Simulation summary

[r2SCAN] glassy Sr15.8Si13Al11.8O59.4 (remark: a learned potential made the glass): form. energy = -3.176 eV atom⁻¹